When interstitial B at the Σ5 (310)[001] symmetric tilt grain boundary in fluorite CoSi2 (areal solute density 1/0.89 nm⁻²) is calculated with DFT-r2SCAN (remark: not checked against measurements; it's nearly two separate defects in one place; may depend strongly on the coverage; the host has moments that may be an artifact; the fracture surfaces are metastable), the free-surface segregation energy from its most stable form, which pushes one Co off its site into an interstice, in bulk CoSi2 (negative if bound) (solute left where the cleavage finds it) is -0.98 eV.